Simulation summary

Calculations on the aqueous cleavage of the Zn-S bond of Zn(OH)(H2O)2-SH (a cluster model of ZnS) by acid hydrolysis with H3O⁺ (3 further explicit waters, etchant at 1 mol/L, hydrolysis) with ωB97M-V/SMD//B3LYP-D4 (remark: this method missed its lab check; includes the metal's uptake of water; the metal may hold too few waters) yield an electronic energy of the reactant complex relative to the isolated reactants of -124.0 kJ/mol, a ZPE-uncorrected electronic energy of the Zn–S scission saddle point relative to the separated-reactant limit of -69.0 kJ/mol and an electronic energy ΔE of the product complex referenced to the free reactants of -80.1 kJ/mol.